| Compound | Space group | Case | Theory | Remark | Result |
|---|---|---|---|---|---|
| La-Pt-Pd-Al compound LaPtPdAl2 | P4/nmm | - | TM | - | D(E) averaged from about 0.2 eV below to about 0.2 eV above E_F 0.745 states/eV per atom |
| Ti4GaC2 (titanium gallium carbide) | Cmcm | neutral Ti monovacancy (4-fold site), 42-atom host supercell, chemical potentials taken from the elemental phases | SevenNet-l3i5 (machine-learned potential) | - | formation enthalpy 5.06 eV |
| Ga6NAs4Sb | Cm | neutral Ga monovacancy (site 3 of 6), 36-atom host supercell, chemical potentials taken from the elemental phases | PBEsol | - | formation enthalpy 1.34 eV |
| PuGe3 | Pm-3m | - | HSE06 | not the ground state | D(E) averaged from about 0.2 eV below to about 0.2 eV above E_F 0.529 states/eV per atom; degree of spin polarisation around E_F 25.59 %; largest atomic spin magnetic moment 4.767 μB |